{"formula": "Ge diffusion along the Σ5 (210)[001] symmetric tilt grain boundary in fcc Cu", "xc": "PBEsol", "remark": "the same calculation in r2SCAN missed its lab check", "migration energy of the Ge–vacancy pair on Cu sites along [001] [eV]": 0.58, "migration energy of the Ge–vacancy pair on Cu sites along [12̄0] [eV]": 0.58, "Em(Ge_i) along [001], interstitial or interstitialcy [eV]": 0.67, "Em(Ge_i) along [12̄0], interstitial or interstitialcy [eV]": 0.98}